Simulation summary

## UGeO4 (space group I4_1/a, no. 88)
r²SCAN+U results
mean Bader charge on uranium atoms: 2.74 e
mean Bader charge on germanium atoms: 2.49 e
mean Bader charge on oxygen atoms: -1.31 e

## TlAgHfSe2S (space group P21/m)
r²SCAN+rVV10 results
mean Bader charge on thallium atoms: 0.63 e
mean Bader charge on silver atoms: 0.18 e
mean Bader charge on hafnium atoms: 2.14 e
mean Bader charge on selenium atoms: -0.88 e
mean Bader charge on sulfur atoms: -1.19 e

## EuZn2Sb2 (space group P-3m1)
r²SCAN+rVV10 results
mean Bader charge on europium atoms: 1.33 e
mean Bader charge on zinc atoms: 0.35 e
mean Bader charge on antimony atoms: -1.02 e

## magnesium bromide chloride (space group P2_1/m, no. 11)
r²SCAN+rVV10 results
mean Bader charge on magnesium atoms: 1.73 e
mean Bader charge on bromine atoms: -0.85 e
mean Bader charge on chlorine atoms: -0.88 e